Relaxed structures from a DFT study of Rh on Ga's site in GaP (F-43m)

They can include metastable forms and reference structures, such as a clean host or a free molecule. Learned potentials proposed many of the starting structures, and made any amorphous part.

A periodic cell (Ga127P128Rh), relaxed in HSE06:
256
Lattice="-10.9302 10.9302 10.9302 10.9302 -10.9302 10.9302 10.9302 10.9302 -10.9302" pbc="T T T"
P 12.287 9.56 -9.554
Ga 10.92 8.195 -8.187
Ga 8.185 10.93 -8.18
P 6.818 6.828 -6.816
P 12.296 6.834 -6.826
P 9.559 9.564 -6.821
P 6.825 12.301 -6.819
Ga 5.457 5.457 -5.455
Ga 10.931 5.468 -5.46
Ga 8.19 8.197 -5.457
Ga 5.456 10.934 -5.454
P 12.297 4.098 -4.098
P 4.089 6.824 -4.091
P 9.56 6.831 -4.095
P 6.823 9.564 -4.093
P 4.091 12.307 -4.093
P 9.564 12.294 -4.096
Ga 10.93 2.732 -2.732
Ga 2.727 5.45 -2.728
Ga 8.192 5.461 -2.731
Ga 13.668 5.461 -2.733
Ga 5.457 8.194 -2.729
Ga 10.93 8.2 -2.732
Ga 2.727 10.937 -2.728
Ga 8.186 10.938 -2.73
Ga 5.444 13.69 -2.732
P 6.834 1.364 -1.363
P 4.09 4.079 -1.363
P 9.562 4.098 -1.367
P 15.034 4.088 -1.37
P 1.368 6.824 -1.364
P 6.823 6.825 -1.365
P 12.299 6.831 -1.37
P 4.094 9.566 -1.365
P 9.556 9.566 -1.368
P 6.815 12.312 -1.368
P 4.063 15.078 -1.381
Ga 10.928 0.007 0.011
Ga 16.377 0 0.012
Ga 2.718 2.693 -0.013
Ga 8.198 2.736 0.006
Ga 13.658 2.731 -0.002
Ga 19.127 2.721 0.001
Ga 0.003 5.45 -0.005
Ga 5.459 5.455 0.002
Ga 10.928 5.468 -0.004
Ga 2.736 8.194 0.005
Ga 8.191 8.196 -0.003
Ga 0.004 10.937 -0.005
Ga 5.457 10.938 -0.001
Ga 10.927 10.929 -0.004
Ga 2.723 13.691 -0.009
Ga 8.192 13.666 0
Ga 2.688 19.151 -0.044
P 1.35 15.079 1.331
P 4.065 17.774 1.333
P 6.834 -1.364 1.37
P 12.29 -1.366 1.375
P 17.687 -1.351 1.44
P 20.485 1.344 1.362
P 4.1 1.359 1.368
P 9.565 1.381 1.382
P 15.017 1.371 1.373
P 1.369 4.079 1.358
P 6.835 4.104 1.375
P 12.294 4.099 1.359
P 17.764 4.092 1.364
P -1.359 6.824 1.357
P 4.108 6.829 1.377
P 9.563 6.834 1.362
P 1.367 9.566 1.362
P 6.827 9.566 1.364
P -1.361 12.307 1.359
P 4.089 12.313 1.358
P 9.56 12.294 1.364
P 6.822 15.034 1.363
P -1.393 17.764 1.393
Ga 10.927 -2.736 2.741
Ga 2.732 -0.004 2.735
Ga 8.198 0.007 2.74
Ga 13.651 0.004 2.742
Ga 0 2.716 2.726
Ga 5.466 2.733 2.734
Ga 16.395 2.731 2.733
Ga -2.723 5.457 2.725
Ga 2.734 5.455 2.728
Ga 8.204 5.475 2.742
Ga 13.672 5.457 2.713
Ga 0.003 8.194 2.725
Ga 5.48 8.2 2.749
Ga 10.939 8.195 2.723
Ga -2.722 10.934 2.724
Ga 2.731 10.938 2.725
Ga 8.197 10.926 2.73
Ga 0 13.69 2.712
Ga 5.463 13.663 2.732
Ga 2.725 16.405 2.723
Ga 16.348 -2.739 2.78
Ga 10.929 2.759 2.754
Ga -2.743 16.387 2.752
P 12.288 -4.107 4.108
P 4.102 -1.364 4.102
P 9.562 -1.364 4.104
P 14.997 -1.361 4.13
P 1.369 1.364 4.102
P 6.84 1.383 4.108
P 12.29 1.377 4.106
P -1.363 4.088 4.093
P 4.107 4.104 4.103
P 9.579 4.148 4.134
P 15.033 4.1 4.095
P -4.085 6.828 4.087
P 1.366 6.825 4.091
P 6.864 6.843 4.132
P 12.322 6.833 4.073
P -1.361 9.564 4.091
P 4.095 9.566 4.095
P 9.572 9.56 4.09
P -4.088 12.301 4.093
P 1.364 12.312 4.083
P 6.829 12.289 4.097
P -1.365 15.029 4.107
P 4.094 15.034 4.09
Ga 2.738 -2.734 5.468
Ga 8.193 -2.736 5.461
Ga 13.643 -2.738 5.484
Ga 0.002 -0.002 5.47
Ga 5.472 0.007 5.466
Ga 10.926 0.007 5.471
Ga -2.73 2.73 5.47
Ga 2.737 2.736 5.466
Ga 13.661 2.744 5.466
Ga 8.206 2.761 5.474
Ga -5.446 5.457 5.456
Ga 0 5.461 5.46
Ga 5.474 5.475 5.472
Ga 10.954 5.543 5.509
Ga -2.726 8.197 5.458
Ga 2.729 8.196 5.459
Ga 8.241 8.221 5.509
Ga -5.448 10.93 5.454
Ga 0.001 10.938 5.454
Ga 5.462 10.927 5.465
Ga 10.964 10.87 5.475
Ga 8.211 13.623 5.479
Ga -2.729 13.661 5.468
Ga 2.731 13.666 5.46
Ga 5.47 16.385 5.463
P 12.396 9.414 6.733
P 4.106 -4.105 6.831
P 9.561 -4.106 6.829
P 1.373 -1.364 6.834
P 6.835 -1.364 6.83
P 12.287 -1.362 6.841
P 4.114 1.381 6.833
P 9.565 1.381 6.834
P -4.092 4.099 6.834
P 1.365 4.098 6.83
P 6.866 4.148 6.847
P 12.299 4.118 6.829
P -6.805 6.833 6.805
P -1.363 6.831 6.829
P 4.093 6.834 6.831
P -4.089 9.564 6.827
P 1.363 9.566 6.824
P 6.821 9.56 6.84
P 9.577 12.234 6.846
P -1.364 12.294 6.832
P 4.095 12.294 6.828
P -4.105 15.018 6.835
P 6.839 15.009 6.828
P 9.697 6.97 6.966
Ga 8.202 -5.48 8.194
Ga 5.472 -2.736 8.195
Ga 10.93 -2.738 8.198
Ga 2.743 0.007 8.196
Ga 8.203 0.007 8.194
Ga -0.001 2.732 8.198
Ga 5.486 2.759 8.198
Ga 10.93 2.755 8.198
Ga -2.729 5.467 8.199
Ga 2.728 5.467 8.197
Ga 8.24 5.542 8.222
Ga 13.619 5.542 8.174
Ga -5.455 8.195 8.189
Ga -0.001 8.2 8.198
Ga 5.454 8.195 8.207
Rh 10.93 8.451 8.198
Ga -2.728 10.929 8.2
Ga 2.727 10.929 8.196
Ga 8.205 10.871 8.233
Ga -5.473 13.646 8.199
Ga 5.471 13.646 8.197
P 12.163 6.97 9.43
P 9.568 -6.851 9.56
P 6.84 -4.107 9.556
P 4.106 -1.366 9.558
P 9.573 -1.362 9.555
P 1.365 1.364 9.561
P 6.838 1.377 9.559
P 12.294 1.381 9.562
P -1.366 4.098 9.566
P 4.091 4.099 9.562
P 9.561 4.118 9.567
P -4.094 6.834 9.565
P 1.362 6.831 9.567
P 6.804 6.833 9.591
P -6.822 9.56 9.556
P -1.364 9.566 9.572
P 4.088 9.564 9.569
P 1.363 12.294 9.564
P 6.835 12.275 9.573
P 9.464 9.415 9.663
Ga 5.472 -5.473 10.921
Ga 2.739 -2.733 10.923
Ga 8.216 -2.738 10.911
Ga 5.473 0.004 10.92
Ga 2.729 2.73 10.926
Ga 8.198 2.744 10.93
Ga -5.475 5.474 10.924
Ga -0.001 5.461 10.936
Ga 5.445 5.457 10.94
Ga 10.905 5.543 10.887
Ga -2.73 8.196 10.936
Ga 2.725 8.197 10.938
Ga -5.463 10.927 10.931
Ga 10.895 10.871 10.922
Ga 8.081 8.184 11.047
P 4.111 -4.102 12.282
P 1.37 -1.366 12.287
P 6.862 -1.361 12.266
P 4.104 1.37 12.285
P 1.362 4.088 12.303
P 6.826 4.1 12.301
P -1.367 6.825 12.304
P 4.083 6.828 12.309
Ga 5.511 -2.739 13.616
Ga 2.744 0 13.645
Ga -5.481 8.2 13.647
Ga -0.001 2.716 13.67
Ga 5.464 2.731 13.663
Ga -2.735 5.455 13.668
Ga 2.722 5.457 13.67
P 4.172 -1.351 14.956
P 1.375 1.344 15.034
P -1.37 4.079 15.038
P 4.095 4.092 15.032
P -4.109 6.829 15.019
Ga 2.849 -2.747 16.279
Ga 2.732 2.721 16.395
Ga -0.004 5.45 16.401
P 4.094 1.344 17.753
P 1.361 4.079 17.766
Ga 2.723 -0.06 19.094
Ga -0.001 2.697 19.128
P 1.351 1.304 20.48

A periodic cell (Ga127P128Rh, charge -1, net moment 1 μB), relaxed in r2SCAN:
256
Lattice="-10.9039 10.9039 10.9039 10.9039 -10.9039 10.9039 10.9039 10.9039 -10.9039" pbc="T T T"
P 12.127 9.459 -9.46
Ga 8.275 10.923 -8.221
Ga 10.907 8.083 -8.083
P 6.823 6.814 -6.814
P 9.547 9.522 -6.796
P 6.857 12.258 -6.836
P 12.281 6.745 -6.745
Ga 5.455 5.456 -5.456
Ga 5.478 10.91 -5.469
Ga 10.904 5.408 -5.408
Ga 8.18 8.176 -5.441
Ga 13.632 8.165 -5.437
Ga 10.903 10.899 -5.447
P 6.807 4.086 -4.086
P 12.275 4.057 -4.057
P 4.095 6.827 -4.096
P 9.539 6.803 -4.077
P 6.818 9.543 -4.083
P 12.267 9.536 -4.08
P 4.101 12.265 -4.1
Ga 5.432 2.727 -2.727
Ga 10.901 2.706 -2.706
Ga 16.393 2.711 -2.711
Ga 8.171 5.445 -2.719
Ga 13.641 5.438 -2.714
Ga 5.453 8.183 -2.726
Ga 10.906 8.169 -2.721
Ga 8.182 10.906 -2.723
Ga 5.452 13.631 -2.726
P 6.788 1.358 -1.358
P 12.275 1.353 -1.353
P 17.774 1.357 -1.357
P 4.064 4.085 -1.367
P 9.533 4.078 -1.356
P 15.014 4.077 -1.357
P 6.806 6.81 -1.36
P 12.27 6.804 -1.358
P 4.088 9.544 -1.363
P 9.542 9.537 -1.36
P 6.815 12.268 -1.361
P 4.085 14.99 -1.364
Rh 0.211 0.001 0.001
Ga 5.4 0 0
Ga 10.901 0 0
Ga 16.402 0 0
Ga 2.643 2.712 -0.039
Ga 8.158 2.718 0.001
Ga 13.646 2.718 0.004
Ga 5.433 5.444 -0.004
Ga 10.903 5.441 0.002
Ga 2.724 8.181 0
Ga 8.175 8.172 -0.001
Ga 13.635 8.169 0.002
Ga 0.002 10.904 0
Ga 5.452 10.904 0
Ga 2.724 13.627 0
Ga -0.001 16.351 0.005
Ga 5.433 16.363 0.005
Ga 2.644 19.095 0.039
P -1.202 1.296 1.296
P 4.014 1.35 1.35
P 6.788 -1.358 1.358
P 12.275 -1.353 1.353
P 17.774 -1.357 1.357
P 9.532 1.36 1.36
P 15.018 1.359 1.359
P 1.353 4.1 1.368
P 6.79 4.077 1.363
P 12.273 4.081 1.361
P -1.361 6.82 1.366
P 4.085 6.818 1.364
P 9.535 6.805 1.362
P 1.364 9.543 1.369
P 6.815 9.54 1.362
P 12.267 9.534 1.361
P -1.362 12.264 1.367
P 4.088 12.264 1.363
P 1.363 14.984 1.368
P 6.806 14.997 1.36
P -1.356 17.7 1.382
P 4.065 17.722 1.367
Ga 5.432 -2.727 2.727
Ga 10.901 -2.706 2.706
Ga 16.393 -2.711 2.711
Ga 2.643 -0.039 2.712
Ga 8.158 0.001 2.719
Ga 13.646 0.004 2.718
Ga -0.013 2.722 2.722
Ga 5.402 2.706 2.707
Ga 10.902 2.72 2.72
Ga 16.386 2.722 2.722
Ga 8.164 5.44 2.721
Ga 13.637 5.445 2.724
Ga -2.723 5.451 2.73
Ga 2.717 5.454 2.724
Ga -0.003 8.18 2.734
Ga 5.452 8.177 2.726
Ga 10.901 8.17 2.724
Ga -2.729 10.904 2.732
Ga 2.732 10.902 2.735
Ga 8.182 10.901 2.723
Ga 0.003 13.625 2.734
Ga 5.453 13.624 2.726
Ga -2.724 16.345 2.727
Ga 2.728 16.341 2.739
P 6.807 -4.086 4.086
P 12.275 -4.057 4.057
P 4.064 -1.367 4.085
P 9.533 -1.356 4.078
P 15.014 -1.357 4.077
P 1.353 1.368 4.1
P 6.79 1.363 4.077
P 12.272 1.361 4.081
P -1.36 4.098 4.098
P 4.078 4.089 4.089
P 9.536 4.081 4.081
P 15.006 4.083 4.083
P -4.09 6.816 4.091
P 1.365 6.822 4.097
P 6.814 6.813 4.088
P 12.268 6.807 4.082
P -1.368 9.542 4.099
P 4.101 9.543 4.1
P 9.542 9.538 4.084
P 1.366 12.262 4.1
P 6.818 12.264 4.083
P -1.365 14.98 4.101
P 4.095 14.981 4.096
Ga 10.904 -5.408 5.408
Ga 8.171 -2.719 5.445
Ga 13.641 -2.714 5.438
Ga 5.433 -0.004 5.444
Ga 10.903 0.002 5.441
Ga 8.164 2.721 5.44
Ga 13.637 2.724 5.445
Ga 5.449 5.449 5.449
Ga 10.902 5.445 5.445
Ga 13.621 8.18 5.45
Ga 5.455 -5.456 5.456
Ga -2.723 2.73 5.451
Ga 2.717 2.724 5.454
Ga -5.455 5.455 5.455
Ga -0.002 5.459 5.459
Ga -2.739 8.183 5.463
Ga 2.733 8.18 5.459
Ga 8.181 8.174 5.453
Ga -0.001 10.902 5.462
Ga 5.479 10.897 5.47
Ga -2.733 13.623 5.459
Ga 2.737 13.617 5.466
P 12.281 -6.745 6.745
P 6.823 -6.814 6.814
P 4.095 -4.096 6.827
P 9.539 -4.077 6.803
P 6.806 -1.36 6.81
P 12.27 -1.358 6.804
P -1.361 1.366 6.82
P 4.085 1.364 6.818
P 9.535 1.362 6.805
P -4.09 4.091 6.816
P 1.365 4.097 6.822
P 6.814 4.088 6.813
P 12.269 4.082 6.807
P -1.368 6.823 6.823
P 4.103 6.821 6.821
P 9.544 6.806 6.807
P 14.982 6.814 6.814
P -4.114 9.541 6.827
P 1.369 9.543 6.823
P 6.857 9.55 6.837
P 12.257 9.536 6.803
P -1.371 12.26 6.826
P 4.11 12.261 6.827
Ga 10.907 -8.083 8.083
Ga 8.18 -5.441 8.176
Ga 13.632 -5.437 8.165
Ga 5.453 -2.726 8.183
Ga 10.906 -2.721 8.17
Ga 2.724 0 8.181
Ga 8.175 -0.001 8.172
Ga 13.635 0.002 8.169
Ga -0.003 2.733 8.18
Ga 5.452 2.726 8.177
Ga 10.901 2.724 8.17
Ga 13.621 5.45 8.18
Ga -2.739 5.463 8.183
Ga 2.733 5.459 8.18
Ga 8.181 5.453 8.174
Ga -5.502 8.197 8.197
Ga -0.002 8.184 8.184
Ga 5.482 8.182 8.182
Ga 10.891 8.183 8.183
Ga -2.746 10.903 8.185
Ga 2.742 10.9 8.186
Ga 8.276 10.885 8.222
P 12.127 -9.461 9.459
P 9.547 -6.796 9.522
P 6.818 -4.083 9.543
P 12.267 -4.081 9.536
P 4.088 -1.363 9.544
P 9.542 -1.36 9.537
P 1.364 1.369 9.543
P 6.815 1.361 9.54
P 12.267 1.361 9.535
P -1.368 4.099 9.542
P 4.101 4.1 9.543
P 9.542 4.084 9.538
P -4.114 6.827 9.541
P 1.369 6.823 9.543
P 6.857 6.837 9.55
P 12.257 6.803 9.536
P -1.372 9.544 9.544
P 4.114 9.545 9.545
P -6.889 9.554 9.554
P 9.705 9.61 9.61
Ga 8.275 -8.221 10.923
Ga 5.478 -5.469 10.91
Ga 10.903 -5.447 10.899
Ga 8.182 -2.723 10.906
Ga 0.002 0 10.904
Ga 5.452 0 10.904
Ga -2.729 2.732 10.904
Ga 2.732 2.735 10.902
Ga 8.182 2.723 10.902
Ga -0.001 5.462 10.902
Ga 5.479 5.47 10.897
Ga -2.746 8.185 10.903
Ga 2.742 8.186 10.9
Ga 8.276 8.222 10.885
P 6.857 -6.837 12.259
P 4.101 -4.1 12.265
P 6.815 -1.362 12.268
P -1.362 1.367 12.264
P 4.088 1.363 12.264
P 1.366 4.1 12.262
P 6.818 4.084 12.264
P -1.371 6.826 12.26
P 4.11 6.827 12.261
Ga 5.452 -2.726 13.631
Ga 2.724 0 13.627
Ga 0.003 2.734 13.625
Ga 5.453 2.726 13.624
Ga -2.733 5.459 13.623
Ga 2.737 5.466 13.618
P 4.085 -1.364 14.99
P 1.363 1.368 14.984
P 6.806 1.36 14.997
P -1.365 4.101 14.98
P 4.095 4.096 14.981
Ga -2.724 2.727 16.345
Ga 2.728 2.739 16.341
Ga -0.001 0.005 16.351
Ga 5.433 0.004 16.363
P -1.357 1.382 17.7
P 4.064 1.367 17.723
Ga 2.644 0.039 19.095

A periodic cell (Ga127P128Rh, charge -1, net moment 1 μB), relaxed in HSE06:
256
Lattice="-10.9302 10.9302 10.9302 10.9302 -10.9302 10.9302 10.9302 10.9302 -10.9302" pbc="T T T"
P 12.148 9.474 -9.474
Ga 8.299 10.949 -8.246
Ga 10.924 8.096 -8.095
P 6.876 12.286 -6.856
P 6.838 6.83 -6.829
P 12.309 6.76 -6.76
P 9.567 9.545 -6.809
Ga 16.396 5.461 -5.461
Ga 8.196 8.196 -5.452
Ga 5.492 10.937 -5.484
Ga 10.928 10.925 -5.459
Ga 10.927 5.42 -5.42
Ga 13.663 8.186 -5.45
P 6.821 4.096 -4.095
P 12.303 4.066 -4.066
P 9.56 6.819 -4.085
P 15.033 6.824 -4.086
P 6.832 9.566 -4.092
P 12.295 9.559 -4.089
P 4.111 12.294 -4.111
Ga 5.442 2.733 -2.733
Ga 10.926 2.712 -2.712
Ga 16.432 2.718 -2.717
Ga 8.189 5.458 -2.725
Ga 13.673 5.451 -2.72
Ga 5.464 8.203 -2.732
Ga 10.931 8.189 -2.727
Ga 8.2 10.932 -2.729
Ga 5.464 13.664 -2.733
P 6.802 1.361 -1.361
P 12.304 1.356 -1.356
P 17.816 1.36 -1.36
P 4.072 4.095 -1.37
P 9.554 4.088 -1.359
P 15.049 4.087 -1.36
P 6.821 6.826 -1.363
P 12.299 6.82 -1.361
P 4.096 9.567 -1.366
P 9.564 9.56 -1.363
P 6.83 12.298 -1.365
P 4.094 15.026 -1.368
Rh 0.238 0 0
Ga 5.409 0 0
Ga 10.926 0 0
Ga 16.441 0 0
Ga 2.645 2.719 -0.043
Ga 8.175 2.725 0.001
Ga 13.678 2.724 0.004
Ga 5.444 5.457 -0.004
Ga 10.927 5.454 0.002
Ga 2.729 8.201 0.001
Ga 8.193 8.192 0
Ga 13.668 8.188 0.003
Ga 0.001 10.93 0
Ga 5.464 10.93 0
Ga 2.729 13.659 0
Ga -0.002 16.39 0.005
Ga 5.444 16.403 0.004
Ga 2.645 19.142 0.043
P -1.197 1.293 1.294
P 6.802 -1.361 1.361
P 12.304 -1.356 1.357
P 17.816 -1.36 1.361
P 4.019 1.352 1.353
P 9.553 1.363 1.364
P 15.054 1.363 1.363
P 1.354 4.111 1.371
P 6.804 4.087 1.367
P 12.301 4.09 1.365
P -1.366 6.837 1.37
P 4.094 6.835 1.368
P 9.557 6.821 1.365
P 1.366 9.566 1.374
P 6.83 9.563 1.365
P 12.296 9.557 1.364
P -1.367 12.294 1.37
P 4.096 12.293 1.367
P 1.365 15.02 1.372
P 6.821 15.034 1.363
P -1.363 17.74 1.386
P 4.072 17.766 1.37
Ga 5.442 -2.733 2.734
Ga 10.926 -2.712 2.713
Ga 16.432 -2.718 2.718
Ga 2.645 -0.043 2.719
Ga 8.175 0.001 2.725
Ga 13.678 0.004 2.724
Ga -0.014 2.725 2.726
Ga 5.412 2.712 2.713
Ga 10.927 2.727 2.727
Ga 16.427 2.728 2.729
Ga -2.73 5.463 2.736
Ga 2.722 5.467 2.731
Ga 8.182 5.453 2.729
Ga 13.669 5.458 2.731
Ga -0.004 8.2 2.741
Ga 5.464 8.197 2.734
Ga 10.926 8.19 2.73
Ga -2.737 10.931 2.739
Ga 2.737 10.928 2.743
Ga 8.2 10.928 2.73
Ga 0.001 13.657 2.742
Ga 5.464 13.658 2.732
Ga -2.734 16.383 2.735
Ga 2.733 16.38 2.745
P 6.821 -4.096 4.096
P 12.303 -4.066 4.067
P 4.072 -1.37 4.095
P 9.554 -1.359 4.088
P 15.049 -1.361 4.087
P 1.354 1.371 4.111
P 6.804 1.366 4.087
P 12.301 1.364 4.091
P -1.363 4.106 4.106
P 4.086 4.1 4.1
P 9.558 4.091 4.092
P 15.042 4.092 4.092
P -4.101 6.832 4.101
P 1.367 6.838 4.107
P 6.83 6.83 4.099
P 12.297 6.823 4.092
P -1.374 9.565 4.11
P 4.111 9.566 4.111
P 9.564 9.561 4.093
P 1.368 12.291 4.111
P 6.832 12.294 4.092
P -1.37 15.016 4.111
P 4.103 15.017 4.107
Ga 10.927 -5.42 5.42
Ga 16.396 -5.461 5.462
Ga 8.189 -2.725 5.458
Ga 13.673 -2.72 5.451
Ga 5.444 -0.004 5.457
Ga 10.927 0.002 5.454
Ga -2.73 2.736 5.463
Ga 2.722 2.73 5.467
Ga 8.182 2.728 5.454
Ga 13.669 2.73 5.458
Ga -5.469 5.468 5.468
Ga -0.003 5.471 5.472
Ga 5.461 5.462 5.462
Ga 10.927 5.459 5.459
Ga -2.748 8.202 5.477
Ga 2.739 8.2 5.473
Ga 8.201 8.195 5.468
Ga 13.653 8.2 5.463
Ga -0.003 10.928 5.476
Ga 5.492 10.924 5.485
Ga -2.742 13.655 5.472
Ga 2.743 13.65 5.48
P 6.838 -6.83 6.83
P 12.309 -6.76 6.76
P 9.56 -4.086 6.819
P 15.033 -4.087 6.824
P 6.821 -1.363 6.827
P 12.299 -1.361 6.82
P -1.366 1.369 6.837
P 4.094 1.368 6.835
P 9.557 1.365 6.821
P -4.101 4.1 6.832
P 1.367 4.107 6.839
P 6.83 4.099 6.83
P 12.297 4.092 6.823
P -1.373 6.839 6.839
P 4.112 6.838 6.839
P 9.567 6.824 6.825
P 15.016 6.831 6.831
P -4.126 9.564 6.844
P 1.371 9.566 6.84
P 12.285 9.559 6.819
P -1.376 12.289 6.843
P 4.119 12.291 6.844
P 6.876 9.574 6.857
Ga 10.924 -8.095 8.096
Ga 8.196 -5.453 8.196
Ga 13.663 -5.45 8.186
Ga 5.464 -2.732 8.203
Ga 10.931 -2.727 8.189
Ga 2.729 0.001 8.201
Ga 8.193 0 8.192
Ga 13.668 0.002 8.188
Ga -0.004 2.74 8.2
Ga 5.464 2.734 8.197
Ga 10.926 2.73 8.19
Ga -2.748 5.477 8.202
Ga 2.739 5.473 8.2
Ga 8.201 5.468 8.195
Ga 13.653 5.463 8.2
Ga -5.519 8.218 8.218
Ga -0.003 8.203 8.204
Ga 5.497 8.202 8.202
Ga 10.916 8.205 8.205
Ga -2.755 10.929 8.206
Ga 2.748 10.926 8.206
Ga 8.3 10.912 8.247
P 12.148 -9.474 9.474
P 9.567 -6.81 9.545
P 6.832 -4.092 9.567
P 12.295 -4.089 9.559
P 4.096 -1.366 9.567
P 9.564 -1.363 9.56
P 1.366 1.373 9.566
P 6.83 1.365 9.563
P 12.296 1.364 9.557
P -1.374 4.11 9.565
P 4.111 4.111 9.566
P 9.564 4.093 9.561
P -4.126 6.844 9.564
P 1.371 6.84 9.566
P 12.285 6.819 9.559
P 6.876 6.856 9.575
P -6.911 9.578 9.578
P -1.377 9.567 9.567
P 4.124 9.568 9.568
P 9.734 9.637 9.637
Ga 8.299 -8.246 10.949
Ga 5.492 -5.484 10.937
Ga 10.928 -5.46 10.925
Ga 8.2 -2.73 10.933
Ga 0.001 0 10.93
Ga 5.464 0 10.93
Ga -2.737 2.739 10.931
Ga 2.737 2.743 10.928
Ga 8.2 2.73 10.928
Ga -0.003 5.476 10.928
Ga 5.492 5.485 10.924
Ga -2.755 8.205 10.93
Ga 2.748 8.206 10.926
Ga 8.3 8.246 10.912
P 6.876 -6.856 12.287
P 4.111 -4.111 12.295
P 6.83 -1.365 12.298
P -1.367 1.37 12.294
P 4.096 1.367 12.294
P 1.368 4.11 12.292
P 6.832 4.092 12.294
P -1.376 6.842 12.29
P 4.119 6.844 12.291
Ga 5.464 -2.734 13.664
Ga 2.729 -0.001 13.66
Ga 0.001 2.741 13.657
Ga 5.464 2.732 13.658
Ga -2.742 5.472 13.656
Ga 2.743 5.48 13.65
P 4.094 -1.368 15.026
P 1.365 1.371 15.02
P 6.821 1.363 15.034
P -1.37 4.111 15.016
P 4.103 4.106 15.017
Ga -0.002 0.005 16.39
Ga 5.444 0.004 16.404
Ga -2.734 2.734 16.383
Ga 2.733 2.744 16.381
P -1.363 1.386 17.74
P 4.072 1.37 17.766
Ga 2.645 0.043 19.142
